DFT results

Task: estimate the LDA+U result for the (11-20) surface of copper aluminum fluoride CuAlF6 (space group R-3, No. 148) (9.7 Å film).
Answer: net moment 0.1 μB/atom

Q: What does DFT (r2SCAN) give for FeIrCo4 (space group Pmmm) (remark: not the ground state)?
A: The net moment is 1.8 μB/atom.

Task: estimate the hybrid DFT (HSE06) result for the (110) surface of intermetallic Fe4Pt3Ni (space group P4/mmm, No. 123) (7.5 Å film) (remark: doubtful: the cells may be in different spin or electronic states, so their differences needn't come from the stated change).
Answer: net moment 1.9 μB/atom

Task: estimate the DFT (r2SCAN) result for the (10-10) surface of manganese iron arsenide MnFeAs (space group P-62m, No. 189) (10.7 Å film).
Answer: net moment 1.8 μB/atom